{"formula": "Ca1 Pb1 Se2", "sg": "P4/mmm", "xc": "HSE06", "calculated band gap Eg [eV]": 1.02}
{"formula": "Ba3Ga3TaSi2O14", "sg": "P321", "xc": "r2SCAN", "shear modulus μ [GPa]": 49, "tensile modulus [GPa]": 126}
{"formula": "(111)-oriented L12 TaCo₃ surface", "sg": "Pm3̄m", "xc": "r2SCAN", "surface energy σ [J/m^2]": 2.60}
{"formula": "Al2 Pd5 Sc1", "sg": "I4/mmm", "xc": "r2SCAN", "magnetic moment per atom [μB per atom]": 0.00}
{"formula": "beta-magnesium arsenide", "xc": "AFQMC on cohesion (with the RPA's size correction)", "AFQMC atomization energy per atom [eV atom⁻¹]": 2.89, "ratio of the correlation contribution to the total cohesive energy [%]": 44}
{"formula": "Nb7 Zr1", "sg": "R3̄m", "xc": "r2SCAN", "crystal density [g/cc]": 8.29, "decomposition energy (negative if stable) [meV per atom]": 46, "energy of cohesion [eV atom⁻¹]": 6.29, "electronic DOS g(EF) [per eV per atom]": 1.56}
{"formula": "Y3Ni6In2", "sg": "Im-3m", "xc": "r2SCAN", "magnetic moment per atom [μB per atom]": 0.00}
{"formula": "As2 Mn1 O6", "sg": "P3̄1m", "xc": "r2SCAN+U", "crystal density [g/cc]": 5.29, "decomposition energy (negative if stable) [meV per atom]": -57}
{"formula": "Fe17Ni12", "sg": "I-43m", "xc": "PBEsol+DMFT at 600 K with a fixed double counting, paramagnetic", "charge gap of the paramagnetic DMFT solution [eV]": 0.0, "max. local √⟨m_z²⟩ (DMFT) [μB]": 2.77, "long-lived local magnetic moment (DMFT) [μB]": 2.53}
{"formula": "YS2", "sg": "C2/m", "xc": "HSE06", "calculated band gap Eg [eV]": 2.87}
{"formula": "Mn1 Os1 Zr1", "sg": "Imma", "xc": "r2SCAN", "largest atomic magnetic moment [μB]": 3.12, "magnetization [T]": 0.00, "unsigned degree of spin polarisation at EF [%]": 0.00, "energy advantage of parallel spin alignment over the best alternative arrangement [meV per magnetic atom]": -24}
{"formula": "germanium(II) oxide", "sg": "P2₁2₁2₁", "xc": "r2SCAN", "crystal density [g/cc]": 4.77, "decomposition energy (negative if stable) [meV per atom]": 190, "energy of cohesion [eV atom⁻¹]": 4.53}
{"formula": "BaZnPF", "sg": "P4/nmm", "xc": "r2SCAN", "magnetic moment per atom [μB per atom]": 0.00}
{"formula": "Au1 Ga5 Ti6", "sg": "Immm", "xc": "r2SCAN", "incompressibility [GPa]": 126}
{"formula": "MgAgSb", "sg": "F-43m", "xc": "r2SCAN", "crystal density [g/cc]": 6.11, "decomposition energy (negative if stable) [meV per atom]": 20, "energy of cohesion [eV atom⁻¹]": 2.64, "electronic DOS g(EF) [per eV per atom]": 0.12}
{"formula": "Ca2 O3 Sr1", "sg": "Immm", "xc": "diffusion Monte Carlo on cohesion (with LDA's fixed nodes, against r2SCAN)", "cohesive energy correction ΔE_coh from diffusion quantum Monte Carlo [eV atom⁻¹]": -0.12}
{"formula": "As1 Ru1 Se1", "sg": "P2₁/c", "xc": "G0W0 with spin-orbit coupling", "calculated band gap Eg [eV]": 0.97}
{"formula": "Be2 Mg1 Te3", "sg": "Cmc2₁", "xc": "r2SCAN", "incompressibility [GPa]": 51}
{"formula": "K2 P2 S6", "sg": "Immm", "xc": "r2SCAN", "crystal density [g/cc]": 2.08, "decomposition energy (negative if stable) [meV per atom]": -41, "energy of cohesion [eV atom⁻¹]": 3.41}
{"formula": "hexagonal nickel(II) telluride", "case": "NM calculation", "xc": "r2SCAN", "incompressibility [GPa]": 106, "measured": "NiTe (P63/mmc): bulk modulus = 103 GPa"}
{"formula": "Ni4 Rh1", "sg": "I4/mmm", "xc": "r2SCAN", "r2SCAN saturation magnetization μ_0M_s [T]": 0.82, "magnetic anisotropy field μ₀H_K calculated self-consistently with r²SCAN [T]": 5.4, "theoretical limit of the maximum energy product (self-consistent r2SCAN) [kJ/m³]": 135, "magnetic hardness parameter κ (self-consistent r2SCAN)": 1.82}
{"formula": "bismuth monosulfide", "sg": "P3̄m1", "xc": "r2SCAN+rVV10", "E_form [eV atom⁻¹]": -0.34}
{"formula": "L12 CrPt₃", "sg": "Pm3̄m", "xc": "r2SCAN", "shear modulus μ [GPa]": 91, "tensile modulus [GPa]": 242}
{"formula": "Co8 In1 Zr3", "sg": "P3m1", "xc": "r2SCAN", "remark": "the magnetic order is undecided", "magnetic moment per atom [μB per atom]": 0.87}
{"formula": "Al5 Cu1 S8", "sg": "F4̄3m", "xc": "a learned potential, quasi-harmonic to first order, on a structure that the potential relaxed and DFT didn't", "mean linear thermal expansivity at 300 K calculated with a machine-learned force field (MLFF) [ppm/°C]": 8.0, "average linear CTE (300–1000 K, MLIP) [ppm/°C]": 9.1, "average Grüneisen parameter at 300 K from a machine-learning potential": 1.20, "thermal pressure coefficient at 300 K from a machine-learning potential [MPa/K]": 2.41, "MLIP-predicted coefficient of thermal expansion αa at 300 K [ppm/°C]": 8.0, "b-axis CTE at 300 K (ML potential) [ppm/°C]": 8.0}
{"formula": "CdZnS2", "sg": "P-4m2", "case": "(112) surface", "xc": "r2SCAN", "valence band maximum below the vacuum level [eV]": 6.26}
{"formula": "Cd1 P1 Sb1", "sg": "C2", "xc": "r2SCAN+rVV10", "magnetic moment per atom [μB per atom]": 0.00}
{"formula": "CuSbS", "sg": "Pnma", "xc": "r2SCAN+rVV10", "E_form [eV atom⁻¹]": -0.20}
{"formula": "Ca1 Cl3 Na1", "sg": "R3̄", "xc": "HSE06", "calculated band gap Eg [eV]": 6.91}
{"formula": "Ba1 Ni1 Sn3", "sg": "I4mm", "xc": "PBEsol", "magnetic moment per atom [μB per atom]": 0.00}
{"formula": "In1 Mg2 N4 Sb1", "sg": "Pmn2₁", "xc": "r2SCAN", "magnetic moment per atom [μB per atom]": 0.00}
{"formula": "TiFePt2", "sg": "P4/mmm", "case": "(221) surface", "xc": "r2SCAN", "surface energy σ [J/m^2]": 2.31}